Within PET-OMAD-S (machine-learned potential), CdHgSSe (P3m1) is found to have a C44 of 11.94 GPa, a Poisson's ratio (Voigt–Reuss–Hill average) of 0.380, a polycrystalline longitudinal sound velocity of 3.308 km s⁻¹, a polycrystalline transverse sound velocity of 1.457 km s⁻¹ and a θ_D from elastic constants of 163.9 K.